{"formula": "hafnia (HfO2)", "sg": "Pca21, No. 29", "case": "Y–Y complex (Y(Hf)–Y(Hf))", "xc": "PBE0", "binding energy of the complex for Y(Hf)× + Y(Hf)× -> (Y(Hf)–Y(Hf))× (isolated defects minus complex) [eV]": 0.30, "binding energy of the complex for Y(Hf)′ + Y(Hf)′ -> (Y(Hf)–Y(Hf))′′ (isolated defects minus complex) [eV]": -0.14}